V2CrRh5 intermetallic [Imm2] was studied in PET-OMat-S (machine-learned potential), where its transverse acoustic velocity vT in polycrystalline form equals 3.135 km/s and its elastic Debye temperature θD equals 436.5 K.
Within HSE06, FePd7 intermetallic [Fm-3m] ((110)-plane biaxial strain: +2.25%, cell clamped out of plane) is found to have a magnetization M of 0.74 μ_B/atom.
Within HSE06, AlZnCo2Ir2Ti2 [P-4m2] (remark: doubtful) is found to have a density of states N(E) averaged over approximately EF ± 0.2 eV of 0.197 states/eV per atom, a spin polarisation of the electronic states near the Fermi level of 91.96 % and a largest single-site spin moment (m_max) of 1.485 Bohr magnetons.
Mg4Ag2Au4InHg [P2/m] was studied in PBEsol, where its density of states N(E) averaged over approximately EF ± 0.4 eV equals 0.252 states/eV per atom.
C34H26 [P-1] (at p = 1 GPa) was studied in rVV10, where its lattice parameter a equals 6.246 Å, its b equals 7.752 Å, its c-axis length equals 11.23 Å, its theoretical density equals 1.366 g/cm3, its mean nearest-neighbour distance equals 1.131 Å and its minimum distance from H to its nearest neighbors equals 1.087 Å.
Within HSE06, Mg2Cd2ZnS5 (magnesium cadmium zinc sulfide) [P1] (P1 configuration, 55% heteroatomic pairs) is found to have a calculated bandgap energy of 3.11 eV.
VFe2Ni3 intermetallic [P4/mmm] ((001) biaxial strain, ε = +0.8%) was studied in PBEsol+DMFT, where its calculated bandgap energy equals 0.00 eV.
Within rVV10, C15 Cr2Nb (at p = 3 GPa) is found to have a density of states N(E) averaged over approximately EF ± 0.2 eV of 1.184 states/eV per atom.
C10H2Cl2O2S2 [P21/c] (at 4 GPa) was studied in r²SCAN+D3(BJ) (remark: without LO-TO splitting), where its highest phonon wavenumber at q = 0 (without LO–TO splitting) equals 3286 cm-1.
Within PBEsol, ZnS (zinc sulfide) [P3m1] ((10-10) biaxial strain, ε = +2%) is found to have a calculated bandgap energy of 1.87 eV. Experiment gives unstrained ZnS (phase not stated) a band gap of 3.6 eV (300 K).
Within HISS, RuSrTeO6 [P312] ((0001) biaxial strain, ε = -2.25%) is found to have a magnetization M of 0.22 μ_B/atom.
Ni4Rh5Cu intermetallic [P4/mmm] was studied in MACE-MPA-0 (machine-learned potential) (remark: without LO-TO splitting), where its highest phonon wavenumber at q = 0 (without LO–TO splitting) equals 224 cm-1.